We ran r²SCAN on Va(Pb)[0] (site 2 of 2) in ordered PbMo0.5W0.5O4 (space group I-4) (relative to the pure elements, supercell of 24 atoms) and found that its defect formation energy is 5.75 eV.
We ran optB88-vdW on the (001) Nb2Mo3 surface (space group C2/m) (film 13.7 angstroms in thickness) and found that its density of states within about 0.2 eV of the Fermi level is 0.815 states/eV per atom.
We ran PBE+D3(BJ) on Va(S)[0] (site 2 of 3) in ordered NbS1.5Se0.5 (space group P3m1) (24-atom simulation cell) (remark: doubtful) and found that its density of states within about 0.4 eV of the Fermi level is 0.574 states/eV per atom.
When a sheet of SnPt2S2Se4 (space group C2) (2 layers) is calculated with r²SCAN+D3(BJ) (remark: doubtful), the mean electron mass is 1.49 electron masses.
When Cd(Al) in ordered In0.5Al0.5N (space group P3m1) (1/9 substitution) is calculated with LDA, the computed widest gap near the Fermi level is 0.965 eV and the computed gap between filled and empty levels is 0.000 eV. When In0.5Al0.5N (alloy, wurtzite, P63mc) is measured, the optical gap is 2.56 eV (film, sputtered on sapphire, degenerate n-type 10^20-10^21 cm-3, Burstein-Moss shifted).
When the (11-20) surface of Al2PAs (space group P3m1) (11.8 Å film) is calculated with GGA-PBEsol, the ionization potential is 5.52 eV.
We ran rSCAN on HfWO5 (space group Pm) (remark: doubtful: it includes the strain energy of another functional's geometry) and found that its energy of formation is -2.84 eV per atom.
When PbCdHgSeTe2 (space group Cm) is calculated with GGA-PBEsol, the volume is 32.4 Å³ per atom.
We ran GGA-PBE on a (001) film of Pd (about 10 Å thick, with Co for the outermost Pd) and found that its density of states within about 0.2 eV of the Fermi level is 1.204 states/eV per atom, its spin polarisation near the Fermi level is -70.77 % and its largest spin moment on one atom is 2.118 μB.
We ran r²SCAN on the (10-10) hexagonal sodium antimonide surface (space group P63/mmc) (film 4.6 angstroms in thickness) and found that its electron affinity is 2.25 eV. Experiment gives Na3Sb (P63/mmc) an electron affinity of 2.1 eV.
We ran SCAN on the (001) α-strontium disilicide surface (film 4.9 angstroms in thickness) and found that its work function is 3.32 eV.
When the (110) ordered CuIn0.5Al1.5 surface (space group Fmm2) (film 6.5 angstroms in thickness) is calculated with GGA-PBE, the work function is 4.37 eV.